Simulation summary

## Cu6 In1 O8 in Fm-3m, no. 225
WC results
remark: doubtful: it includes the strain energy of another functional's geometry
enthalpy of formation: -0.74 eV atom⁻¹

## Bi1 In3 O7 in Cmcm, no. 63
r²SCAN results
V/N: 12.8 Å³/atom

## Nb4 Ta2 Ti1 in C2/m, no. 12
GGA-PBEsol results
V/N: 17.4 Å³/atom

## Ge1 In2 Sn5 Ti4 in Cm, no. 8
HSE06 results
remark: doubtful: it includes the strain energy of another functional's geometry
enthalpy of formation: -0.16 eV atom⁻¹